DFT-PBE run on Cd3Hg2S3Se2 [R3m] finished: average volume per atom = 27.8 Å³ per atom
DFT-PBE run on ordered Sn0.25Si0.75C [P-43m] finished: average volume per atom = 11.8 Å³ per atom
Stillinger-Weber (force field) run on ordered Cd0.6Zn0.4Se0.8Te0.2 [Cm] finished: average volume per atom = 26.8 Å³ per atom
SevenNet-0 (machine-learned potential) run on MgNi2O4 (magnesium nickel oxide) [I41/a] finished: average volume per atom = 10.3 Å³ per atom